| Compound | Case | Functional | Remark | Result |
|---|---|---|---|---|
| amorphous SiO2 surface with 4.1 OH nm⁻² | etch step (*O)3Si(OH) + HF(g) + NH3(g) → (*O)2SiF(OH) + *OH + NH3(g) (HF breaking the Si-O back bond, with NH3 as the proton's relay), at a site where one Si atom starts bonded to O at 1.59, O at 1.61, O at 1.64, O at 1.65 Å, 1.45 nm² cell | ωB97M-V//r²SCAN+rVV10 with a CCSD(T) cluster correction | r2SCAN+rVV10 missed its lab check on barriers; one patch of a glass that a learned potential made; one site of one small amorphous model; the surface is metastable, as it has a lower form | activation barrier (from the adsorbed state) 0.79 eV; transition-state energy (relative to the separated reactants) -0.76 eV; reverse barrier (from the adsorbed products) 1.32 eV; overall barrier (largest rise from any state to a later one, desorption included) 0.80 eV |
| Ge(111), with one H on each top Ge atom | reaction Ge-H* + TiCl4 → Ge-TiCl3* + HCl (ligand exchange on a hydrogen-ended surface), 1.25 nm² cell | rev-vdW-DF2//r²SCAN+rVV10 | not checked against measurements | activation barrier (from the adsorbed state) 1.56 eV; transition-state energy (relative to the separated reactants) 1.27 eV; reverse barrier (from the adsorbed products) 0.62 eV; overall barrier (largest rise from any state to a later one, desorption included) 1.56 eV |
| clean Si(001)-(2×1) surface | reaction PH2C(CH3)3(g) → PHC(CH3)3* + H* (dissociative adsorption) at facing atoms of two dimer rows (bare Si and bare Si), 2.36 nm² cell | r²SCAN+rVV10 | this method missed its lab check on barriers; a state with two lone dangling bonds may have a lower, spin-polarized form | activation barrier (from the adsorbed state) 0.54 eV; transition-state energy (relative to the separated reactants) -1.28 eV; reverse barrier 1.00 eV |
| hydroxylated monoclinic HfO2(-111) surface with terminal and bridging OH densities of 2.3 and 2.3 nm⁻², respectively | reaction O-H* + O-Ga(OH)2* → (O)2Ga(OH)* + H2O (condensation; following O-H* + GaMe3 → O-GaMe2* + CH4 and then O-GaMe2* + H2O → O-GaMe(OH)* + CH4 and then O-GaMe(OH)* + H2O → O-Ga(OH)2* + CH4; the grafted Ga is bonded to one O and one OH of the surface), 1.31 nm² cell | r²SCAN+rVV10 | not checked against measurements | activation barrier 1.29 eV; reverse barrier (from the adsorbed products) 0.30 eV; overall barrier (largest rise from any state to a later one, desorption included) 2.13 eV |
| fluorinated α-Al2O3 (0001) surface with an F coverage of 15.3 nm⁻² | ligand transfer F* + Si(CH3)3(OCH3) → OCH3* + SiF(CH3)3, which hands OCH3 to a top Al atom (originally bonded to 3 O and 3 F), 1.37 nm² cell | HSE06-D3(BJ)//r²SCAN+rVV10 | r2SCAN+rVV10 missed its lab check on barriers; a surface atom is also pulled from its site | activation barrier (from the adsorbed state) 2.58 eV; transition-state energy (relative to the separated reactants) 2.08 eV; reverse barrier (from the adsorbed products) 0.75 eV |